Simulation summary

crystal; space group; system; theory; remark; highest optical phonon frequency at Γ [cm^-1]
Cu2GeTe3; Imm2; +1% equibiaxial strain in (010); r²SCAN; without LO-TO splitting; 217
LiYPdSn; F-43m; -; SevenNet-0 (machine-learned potential); without LO-TO splitting; 312
CrAg2O2; P-3m1; -; r²SCAN; without LO-TO splitting; 582
MgLiP; P63mc; -; GGA-PBEsol; without LO-TO splitting; 361
tetragonal CHN; -; -; vdW-DF-C09; without LO-TO splitting; 2839
K2RbI3; P-3m1; -; PET-OMat-S (machine-learned potential); without LO-TO splitting; 118
Mg5S4Te; I-4m2; -; GGA-PBEsol; without LO-TO splitting; 379
InBiO2S; P4mm; with the lattice vectors of BiGaO2S; GGA-PBEsol; without LO-TO splitting; 624